Calculated properties

Compound  Space group  Case  Method  Remark  Result
barium orthostannate (Ba$_{2}$SnO$_{4}$)  P2$_{1}$/m  at 4 GPa  HSE06 hybrid DFT  -  computed band gap 4.58 eV
ZrNiSb (zirconium nickel antimonide)  P6$_{3}$mc  -  PET-OMat-S (machine-learned potential)  -  frequency of the lowest Γ-point optical mode (negative values denote imaginary frequencies) 110.2 cm⁻¹
Cl$_{5}$Fr$_{2}$OW  I4mm  at 4 GPa  DFT (PBEsol)  without LO-TO splitting  highest phonon wavenumber at q = 0 (without LO–TO splitting) 939 cm⁻¹
BaBiAs  P21/m  -  SevenNet-0 (machine-learned potential)  doubtful  formation energy -0.79 eV per atom
Na$_{2}$ZnSnS$_{4}$ (sodium zinc tin sulfide)  I$\bar{4}$2m  -  N12-SX  -  conduction-band effective mass 0.29 m0
Na$_{4}$BaP$_{2}$ (sodium barium phosphide)  R$\bar{3}$m  -  evGW@r2SCAN  -  computed band gap 1.79 eV
Cs2GeP2  Ibam  -1.2% biaxial strain in the (100) plane  DFT (PBEsol)  -  frequency of the lowest Γ-point optical mode (negative values denote imaginary frequencies) 40.86 cm⁻¹
MgCd$_{2}$S$_{3}$ (magnesium cadmium sulfide)  I$\bar{4}$m2  +1.5% strain along [001], no Poisson relaxation  r2SCAN meta-GGA  -  strain energy per atom 0.983 meV per atom; σ (uniaxial, tension positive) 1.077 GPa